Calculated properties

## Ru (0001), bare, reaction Hf(MeCp)2Me(OMe) → C14H19HfO* + H* (by C-H scission; Hf(MeCp)2Me(OMe) = methoxo(methyl)bis(methylcyclopentadienyl)hafnium) at a full inhibitor layer of trimethoxy(propyl)silane (bound by Si(nPr)(OMe)3 → SiC6H15O3* + ½ H2; 1.9 per nm²), slab cell with a surface area of 1.57 nm²
r²SCAN+rVV10 results
d_TS(C–H), reacting atoms: 1.86 Å
d_TS(H–Ru), reacting atoms: 2.00 Å
d_TS(C–Ru), reacting atoms: 3.28 Å